Computed values

CuAl5 (space group P4/mmm, no. 123), (101) surface plane, thickness t = 8.2 Å; DFT-LDA; DOS within ~0.2 eV of EF 0.363 states/eV per atom
Pd3CuZn (space group Cmcm, no. 63), (010) surface plane, thickness t = 8.3 Å; GAM; DOS within ~0.2 eV of EF 0.438 states/eV per atom
Ag9Cu (space group Pmmm); GGA-PBEsol; DOS within ~0.2 eV of EF 0.250 states/eV per atom
TiWNi2Si2 (space group P21/m, no. 11), (100) surface plane, thickness t = 12.1 Å; OFR2; DOS within ~0.2 eV of EF 0.677 states/eV per atom
Pd7AlGe2 (space group I4/mmm); r²SCAN; DOS within ~0.2 eV of EF 0.284 states/eV per atom
Mg2Pd2Ga3, (001) film, ≈12-Å-thick layer, indices in the ordered crystal's lattice basis; HSE; DOS within ~0.2 eV of EF 0.290 states/eV per atom
Ca3Ga4Al2 (space group C2/m), (010) surface, 4.4 Å film; HSEsol; DOS within ~0.2 eV of EF 0.548 states/eV per atom
Ba2SrPd (space group Immm, no. 71), (010) surface plane, thickness t = 9.1 Å; r²SCAN; DOS within ~0.2 eV of EF 1.070 states/eV per atom